{"compound": "Ba₂MnP₂O₈", "space_group": "C2/m", "system": "+1.6% biaxial strain in the (001) plane, other dimensions held", "method": "HISS", "calculated VBM–CBM gap [eV]": 4.6}